DFT results

1. fragmentation of a free HBr molecule into the Br⁻ anion and atomic hydrogen upon electron capture: PBE0-D3(BJ)//ωB97X-D3(BJ) (remark: not checked against measurements) 0 K thermochemical threshold energy 0.36 eV
2. the gas-phase dissociative electron attachment e⁻ + TiH2F2 → TiHF2 + H⁻: CCSD(T)//ωB97X-D3(BJ) (remark: not checked against measurements) 0 K thermochemical threshold energy 1.72 eV
3. gas-phase dissociative electron attachment e⁻ + TMDSO → (CH3)2SiHOSiH(CH2)CH3 + H⁻, parent molecule: 1,1,3,3-tetramethyldisiloxane: PBE0-D3(BJ)//ωB97X-D3(BJ) (remark: not checked against measurements) 0 K thermochemical threshold energy 3.60 eV
4. EI fragmentation GeH(OH) + e⁻ → [OH]⁺ + GeH + 2e⁻ (gas phase): ωB97M-V//ωB97X-D3(BJ) (remark: not checked against measurements) 0 K thermochemical threshold energy 17.22 eV